Computed values

DD-PBE0 on HSE06 geometries run on monoclinic ZrO2 [P21/c], Cu dopant on a Zr site, charge 0, spin 1/2, about C1 symmetry, nucleus: Zr with 7 O at 2.04 to 2.27 Å, 4.74 Å from the atom with the most spin (remark: hardly checked against measurements for such a metal; the isotropic part lacks core polarization) finished: ⁹¹Zr anisotropic hyperfine coupling constant b (A∥ = a + 2b) = -0.70 MHz